Calculated properties

Crystal; Symmetry; Case; Method; Remark; Mean density of states in a window of roughly ±0.2 eV centred on EF [states/eV per atom]
MgY₃N; Pm3̄m; +1.5% isotropic strain within the (001) plane; GGA-PBEsol; doubtful: the average over energy may be far from the value at the Fermi level itself, and can even change the other way; 1.050